Relaxed structures from a DFT study of the gas-phase ligand exchange ZrF4 + SiH2I2 → ZrF3I + SiH2FI

They can include metastable forms and fragments. Learned potentials proposed many of the starting structures.

The products' complex (4 F, 2 H, 2 I, 1 Si and 1 Zr atoms, singlet), relaxed in ωB97X-D3(BJ):
10
pbc="F F F"
Zr 1.613 0.513 0.701
F 1.416 -1.365 0.92
F 2.969 0.897 1.957
F -0.067 -0.053 -0.934
F 2.415 1.108 -0.911
I -0.458 1.966 1.691
Si -1.632 -0.509 -0.716
H -1.715 -1.118 0.619
H -2.454 0.692 -0.916
I -2.087 -2.132 -2.412
